PET-OMat-S (machine-learned potential) gives the point defect V_C^0 in Si2CGe [#8] (+2% biaxial epitaxial strain on (10-10) (ordered-phase indexing), 32-atom simulation cell, elemental phases as reference) an E_form of -2.11 eV.
SevenNet-l3i5 (machine-learned potential) predicts that ScZr4AlN2 [#187] has an arithmetic mean of the Voigt and Reuss shear moduli of 48.37 GPa, a Young's modulus E in the Hill approximation of 130.0 GPa, an elastic tensor component C11 of 201.5 GPa, an elastic tensor component C12 of 110.2 GPa, an elastic tensor component C13 of 104.0 GPa and an elastic tensor component C33 of 208.0 GPa.
PW91 predicts that AuAg3 [P63/mmc] (remark: doubtful: it includes the strain energy of another functional's geometry) has a formation energy per atom of -0.04 eV/atom.
GGA-PBEsol gives a (110) slab of TiNbGe4 [#22] (film thickness 8.7 Å) a WF of 4.20 eV.
GGA-PBE gives a (010) slab of SnGeO4 [#14] (film thickness 9.9 Å) a specific surface energy of 1.06 J/m².
In experiments on SrO (Fm-3m), the electron affinity is 1 eV. GGA-PBEsol gives a (110) slab of rock-salt strontium monoxide [#225] (film thickness 9.0 Å) an electron affinity of 1.36 eV.
PBE+D3 predicts that the point defect V_In^0 (next to 1 Ga and 3 S) in InGaSSe [#156] (32-atom cell, μi = μi(pure element)) (remark: doubtful: it includes the strain energy of another functional's geometry) has an E_form of 3.26 eV.
PET-OMAD-S+D3(BJ) (machine-learned potential) gives BiSbTe3 [#12] a formation energy per atom of -0.17 eV/atom.